Compound & Case & Functional & Remark & TS energy relative to separated reactants [eV] & Barrier height measured from the adsorbed state [eV] & TS energy on the inhibited surface relative to that on the uninhibited surface, each at its best site [eV] & ΔE$_{rxn}$ (separated reactants → adsorbed products) [eV] & ΔE, separated reactants → separated products [eV] \\
\hline
amorphous SiO$_{2}$ film surface with an areal OH density of 4.1/nm² & reaction O-H* + Hf(MeCp)2Me(OMe) → O-Hf(MeCp)2(OMe)* + CH4 (Hf(MeCp)2Me(OMe) = methoxo(methyl)bis(methylcyclopentadienyl)hafnium) at a full inhibitor layer of (dimethylamino)trimethylsilane (bound by SiMe3(NMe2) + H* → SiC3H9* + C2H7N; 2.8 per nm²), less one molecule per cell,, A = 1.45 nm² per cell & HSE06-D3(BJ)//r2SCAN+rVV10 & not checked against measurements; one patch of a glass that a learned potential made; the slab has a lower form & 0.44 & 1.48 & 1.24 & -1.83 & -1.69 \\